{"formula": "[Hg(CH2N5)2(H2O)2](aq)", "case": "distorted seesaw, singlet, ligand bound by 2 ring N; ligand, in any protonation state: 5-aminotetrazolate", "xc": "ωB97M-V/SMD//B3LYP-D4 with no outer waters", "Hg partial atomic charge (IAO) [e]": 1.36, "mean intrinsic atomic orbital charge per 5-aminotetrazolate ligand [e]": -0.68, "IAO group charge averaged over the water ligands [e]": 0.00, "maximum hydrogen IAO charge [e]": 0.418}